Calculated properties

## NH2-treated C dangling bond (Si3 back-bonded) near the SiO2/4H-SiC interface on the polar faces, 1.0 Å inside 4H-SiC from interface 2, SiO2/4H-SiC on the (000-1) C face
HISS results
remark: one site in one model; shallow levels aren't counted; a lower structure may be missing; its depth differs with its charge
most stable defect charge state at the valence-band edge of 4H-SiC: 1 e
most stable charge state when EF lies at the CBM of 4H-SiC: 0.00 e